BaAgAuS₂ (C2/m, #12), Vac_Au⁰ center, 30-atom cell, from the pure elements by r2SCAN -> formation energy 1.05 eV
PdCuGaO₄ (Imma, #74), Ga_Cu⁰ center, 28-atom cell, from the pure elements by PBEsol (remark: doubtful) -> formation energy -1.86 eV
YRhBC (P4/nmm, #129), C_B⁰ center, 32-atom cell, from the pure elements by PET-OMAD-S (machine-learned potential) -> formation energy 0.76 eV
Zr4TiIn5 (P4/mmm), neutral In-on-Ti antisite, 40-atom cell, from the pure elements by PBEsol -> formation energy 0.72 eV
Pb₃CdSn₂Te₆ (Pm, #6), Oᵢ⁰ center, 24-atom cell, from the pure elements by PBEsol -> formation energy -0.28 eV
HfZr₃Bi₄ (Pmmn, #59), Zr_Hf⁰ center, 32-atom cell, from the pure elements by r2SCAN+SOC (remark: doubtful: it includes the strain energy of another functional's geometry) -> formation energy -0.43 eV
Ta3Mo5 (Im-3m), neutral H interstitial, 32-atom cell, Ta-rich by PBEsol -> formation energy 0.02 eV
BaYAgSSe₂ (Cmcm, #63), Y_Ba⁰ center, 36-atom cell, from the pure elements by optPBE-vdW (remark: doubtful: it includes the strain energy of another functional's geometry) -> formation energy 2.10 eV
Ti₄CrCN₄ (R-3m, #166), Vac_C⁰ center, 40-atom cell, from the pure elements by PBEsol -> formation energy 1.11 eV
BaSn2O3 (Pnna), neutral Ba vacancy, 24-atom cell, from the pure elements by MACE-MPA-0 (machine-learned potential) -> formation energy 5.42 eV
Ga₄PAsSb₂ (R3m, #160), Vac_P⁰ center, 32-atom cell, from the pure elements by SevenNet-l3i5 (machine-learned potential) (remark: doubtful: a label or description may not fit the structure that was computed) -> formation energy 1.72 eV
gallium orthoniobate (I4₁md, #109), Nb_Ga⁰ center, 36-atom cell, from the pure elements by rSCAN (remark: doubtful: it includes the strain energy of another functional's geometry) -> formation energy -1.49 eV
CdZn7SeTe7 (Pm), neutral H interstitial, 32-atom cell, from the pure elements by HSE06 (remark: doubtful: it includes the strain energy of another functional's geometry) -> formation energy 2.51 eV
TaCo₄Ag (F-43m, #216), Oᵢ⁰ center, 24-atom cell, from the pure elements by r2SCAN -> formation energy -0.80 eV
Ba3AlSn2O9 (P-3m1), neutral O vacancy (next to 2 Sn), 30-atom cell, from the pure elements by HSE06 (remark: doubtful: it includes the strain energy of another functional's geometry) -> formation energy -0.78 eV
MgScRhPt (F-43m), neutral Pt vacancy, 32-atom cell, from the pure elements by r2SCAN+SOC -> formation energy 2.66 eV
CaCu₂Ge (P6₃/mmc, #194), Cuᵢ⁰ center, 32-atom cell, from the pure elements by rev-vdW-DF2 (remark: doubtful: it includes the strain energy of another functional's geometry) -> formation energy 0.21 eV
Mn₃Co₄Al (I4/mmm, #139), Co_Al⁰ center, 32-atom cell, from the pure elements by PBEsol -> formation energy 1.94 eV
Sr₂Ca₆IrPd (Fm-3m, #225), Pdᵢ⁰ center, 30-atom cell, from the pure elements by MACE-MPA-0 (machine-learned potential) -> formation energy -0.94 eV
Pt₃SeTe₅ (P31m, #157), Te_Pt⁰ center, 27-atom cell, from the pure elements by r2SCAN -> formation energy 2.18 eV
NbAlC (P4/nmm, #129), Vac_C⁰ center, 48-atom cell, from the pure elements by PBEsol (remark: doubtful) -> formation energy 0.25 eV
Ba₂VPO₇ (Cm, #8), Oᵢ⁰ center, 33-atom cell, from the pure elements by PBEsol -> formation energy 0.52 eV
Ga₃Al₂P₃Sb₂ (Cm, #8), Cuᵢ⁰ center, 30-atom cell, from the pure elements by mBEEF (remark: doubtful: it includes the strain energy of another functional's geometry) -> formation energy 1.85 eV
TiAgCuAl₉ (P4mm, #99), Vac_Al⁰ center (next to 2 Ag, 8 Al and 2 Cu), 24-atom cell, from the pure elements by r2SCAN (remark: doubtful) -> formation energy 0.40 eV